Cu$_{2}$MoS$_{4}$ (P$\bar{4}$2m), copper self-interstitial, in the growth environment that most promotes this defect / r2SCAN+rVV10 with HSE06 band edges / formation energy with Fermi level at valence band top (charge +1) -0.33 eV / formation energy with Fermi level at valence band top (charge 0) 0.31 eV / formation energy with Fermi level at valence band top (charge -1) 2.43 eV